## trigonal W₃TeS₅ in P31m, no. 157
HSE results
calculated lowest direct bandgap: 1.18 eV
calculated band-gap energy (incl. SOC): 1.12 eV

## trigonal K₂Ba₄C₁₂H₇ in P3̄m1, no. 164
r2SCAN+rVV10 results
crystal density: 3.37 g/cm³
E_coh: 5.10 eV per atom
density of states at the Fermi energy: 0.183 per eV per atom

## tetragonal ScZr₂Au₂ in I4/mmm, no. 139
r²SCAN results
crystal density: 10.10 g/cm³
signed distance to the hull of all other phases (positive above): 17 meV per atom
E_coh: 5.05 eV per atom
density of states at the Fermi energy: 0.75 per eV per atom

## trigonal MgAg₂ in P3̄m1, no. 164, non-spin-polarized
r²SCAN results
crystal density: 7.38 g/cm³
E_coh: 2.53 eV per atom
density of states at the Fermi energy: 0.272 per eV per atom

## Se5S in C2
HSE results
calculated lowest direct bandgap: 1.93 eV
calculated band-gap energy (incl. SOC): 1.73 eV

## cubic Mg₂Hf₃O₈ in P4₃32, no. 212
evGW0 from r2SCAN results
minimum direct band gap (evGW0): 7.79 eV

## tetragonal In₃GaS₆(110) in I4₁/amd, no. 141
r²SCAN results
surface energy σ: 0.36 J/m^2

## Hf3Co2CuInSb2 in Imm2
r²SCAN results
crystal density: 10.60 g/cm³
signed distance to the hull of all other phases (positive above): 42 meV per atom
E_coh: 4.94 eV per atom

## orthorhombic Pd₆AsS(001) in Pmc2₁, no. 26
r²SCAN results
remark: on the second side of (001), with the saddle 0.04 eV below the gas
activation barrier E_a for dissociative adsorption of H₂(g) calculated with the r2SCAN functional: 0 eV

## In4AsP3 in P63mc
r2SCAN+rVV10 results
bulk modulus B: 68 GPa

## α-Mg₂C₃
HSE results
calculated lowest direct bandgap: 3.52 eV

## orthorhombic Zr₆CuAu₂(011) in Fmmm, no. 69
GGA-PBEsol results
surface energy σ: 1.87 J/m^2

## vacancy-ordered double perovskite Rb₂ZrCl₆
evGW0 results
calculated bandgap: 6.88 eV

## monoclinic Sr₂NiSi₂ in C2/m, no. 12
r²SCAN results
shear modulus of elasticity: 25 GPa
Young's modulus of elasticity: 64 GPa

## orthorhombic Sr₂PtO₄ in Pbca, no. 61, gap: HSE06, wavelength: 589, thickness: 500
r²SCAN results
calculated E_P at the smallest direct gap: 0.00 eV

## BeAlRhO4 in Pnma
HSE results
formation energy: -2.30 eV per atom